Simulation summary

* SrSiF (space group R-3m): r²SCAN Pugh ratio (K/G) 1.55, P-wave velocity V_P 5.70 km/s, transverse sound velocity 3.36 km/s, average speed of sound 3.72 km/s, θ_D 407 K, κ_ph,min 0.94 W/mK
* CsSbClF3 (space group I-42m, tetragonal): r²SCAN Pugh ratio (K/G) 2.01, P-wave velocity V_P 2.54 km/s, transverse sound velocity 1.39 km/s, average speed of sound 1.55 km/s, θ_D 160 K, κ_ph,min 0.36 W/mK
* Nb3SeIBr3Cl3 (space group P3m1, trigonal): r2SCAN+rVV10 Pugh ratio (K/G) 1.76, P-wave velocity V_P 3.20 km/s, transverse sound velocity 1.82 km/s, average speed of sound 2.02 km/s, θ_D 204 K, κ_ph,min 0.44 W/mK
* SmCo2B2 (space group I4/mmm): r²SCAN (remark: metallic, and in good metals electrons carry most of the heat) Pugh ratio (K/G) 1.47, P-wave velocity V_P 6.12 km/s, transverse sound velocity 3.66 km/s, average speed of sound 4.05 km/s, θ_D 523 K, κ_ph,min 1.4 W/mK
* In2GeS (space group I-42d, tetragonal): r2SCAN+rVV10 Pugh ratio (K/G) 2.40, P-wave velocity V_P 4.09 km/s, transverse sound velocity 2.11 km/s, average speed of sound 2.37 km/s, θ_D 234 K, κ_ph,min 0.51 W/mK
* nickel ruthenium copper germanide NiRuCuGe (space group F-43m, cubic): r²SCAN (remark: metallic, and in good metals electrons carry most of the heat) Pugh ratio (K/G) 3.15, P-wave velocity V_P 5.57 km/s, transverse sound velocity 2.63 km/s, average speed of sound 2.96 km/s, θ_D 382 K, κ_ph,min 1.1 W/mK
* C10H8O3 (space group P-1, triclinic): r2SCAN+rVV10 Pugh ratio (K/G) 2.55, P-wave velocity V_P 3.73 km/s, transverse sound velocity 1.89 km/s, average speed of sound 2.12 km/s, θ_D 304 K, κ_ph,min 0.97 W/mK
* HfRhIn (space group P-62m): r²SCAN (remark: metallic, and in good metals electrons carry most of the heat) Pugh ratio (K/G) 3.54, P-wave velocity V_P 4.21 km/s, transverse sound velocity 1.91 km/s, average speed of sound 2.15 km/s, θ_D 242 K, κ_ph,min 0.64 W/mK